[RPBE] a single Ru adatom at an A step (with a square microfacet), with Ge in every third site of its edge, of Ru(0001) (remark: the same calculation in r2SCAN+rVV10 missed its lab check on barriers; functionals disagree on its spin; the added element's arrangement is assumed): barrier for descending the step by exchange, from its upper edge = 0.557 eV, Ehrlich-Schwoebel barrier by exchange (descent saddle less terrace saddle) = 0.081 eV